First-principles data

| compound | system | method | partial charge of the reacting Ti atom at the transition state from Bader analysis [e] | partial charge of the reacting N atom at the transition state from Bader analysis [e] | partial charge of the reacting O atom at the transition state from Bader analysis [e] |
|---|---|---|---|---|---|
| bare TiN(100) | reaction Co(CO)3(NO) → O* + C3CoNO3* at a full inhibitor layer of aniline (bound by aniline → C6H6N* + ½ H2; 4.5 per nm²), 1.78 nm² cell | r2SCAN+rVV10 | 1.98 | -0.82 | -0.87 |